Task: estimate the HSE06 hybrid DFT result for rhombohedral BiScSe2 [R-3m].
Answer: theoretical E_gap 0.0 eV

Q: What does r²SCAN+rVV10 give for tetragonal Fe7Co [P4/mmm]?
A: The theoretical E_gap is 0.0 eV.

Q: What does HSE06 hybrid DFT give for ZnAs2 [P21/c]?
A: The theoretical E_gap is 0.9 eV.
Experiment gives it a band gap of 0.92 eV.

Task: estimate the r²SCAN+U result for SrCoRuO3(O2) [P21/c].
Answer: theoretical E_gap 1.8 eV

Task: estimate the HSE06 hybrid DFT result for zinc-blende cadmium sulfide [F-43m].
Answer: theoretical E_gap 2.1 eV
As measured, CdS (F-43m) has a band gap of 2.4 eV (sphalerite).

Q: What does DD-r²SCANH with spin-orbit coupling give for monoclinic Cu2ZnSiTe2Se2 [C2]?
A: The theoretical E_gap is 1.2 eV.

Task: estimate the r2SCAN meta-GGA result for rhombohedral Ba2NdSbO6 [R-3] (remark: 4f levels left out).
Answer: theoretical E_gap 4.8 eV

Task: estimate the r²SCAN+rVV10 result for RaY2O2 [I4/mmm].
Answer: theoretical E_gap 0.0 eV

Q: What does GW (G0W0@r²SCAN) give for NaOCN [R3m]?
A: The theoretical E_gap is 8.3 eV.

Q: What does HSE06 hybrid DFT give for orthorhombic In5Te3 [Cmcm]?
A: The theoretical E_gap is 0.0 eV.

Q: What does r²SCAN+rVV10 give for orthorhombic cesium tetrachloroaluminate [Pnma]?
A: The theoretical E_gap is 6.2 eV.

Task: estimate the HSE06 hybrid DFT result for BaAg2SiSe4 [I-42m].
Answer: theoretical E_gap 1.2 eV
Experiment gives it a band gap of 1.83 eV (tetragonal).